First-principles data

According to G0W0 from r²SCAN (with r²SCAN's spin-orbit coupling added), Ba2SnSe3F2 (Pnma) has a calculated lowest direct G₀W₀ quasiparticle gap including SOC of 3.27 eV and a calculated difference between the direct and fundamental band gaps (G0W0+SOC) of 0.00 eV.